Within r2SCAN, W at the (21-31) twin boundary in hcp Ru (substituting for Ru 0.9 Å from the boundary plane, one solute atom per 0.93 nm²) (remark: this method missed its lab check) is found to have a segregation energy from a substitutional site in bulk Ru (negative if bound) of -0.03 eV.